{"formula": "NiAuSn8", "sg": "C222", "case": "-2% biaxial strain in the (001) plane", "xc": "DFT (LDA)", "longest distance from Ni to its first shell of neighbours [Å]": 2.669, "strain normal to the (001) plane [%]": 1.175}
{"formula": "SnPb₃SeTe₃", "sg": "P4/mmm", "case": "uniaxial strain ∥ [110]: +1%", "xc": "SCAN", "volume [Å³/atom]": 32.7}